First-principles data

## CH₃CH₂O adsorbate on Rh(111)
rev-vdW-DF2 results
shortest bond from adsorbate O to surface Rh: 2.13 Å
C-H bond length within the adsorbate: 1.10 Å
C-C bond length within the adsorbate: 1.51 Å
C-O bond length within the adsorbate: 1.45 Å